Calculated properties

compound	case	method	remark	activation energy Ea referenced to the adsorbed state [eV]	TS energy relative to separated reactants [eV]
methyl-terminated amorphous SiO2 with residual OH (2.8 Si-CH3 and 1.4 OH per nm²), a model of SiOCH	reaction O-H* + Ru(dmbd)(CO)3 → O-Ru(CO)3(dmbd·H)* (Ru(dmbd)(CO)3 = tricarbonyl(2,3-dimethylbutadiene)ruthenium), 1.45 nm² cell	optB88-vdW//r²SCAN+rVV10	r2SCAN+rVV10 missed its lab check on barriers; a lower path may exist; one patch of a glass that a learned potential made; the slab may have a lower form	1.19	0.30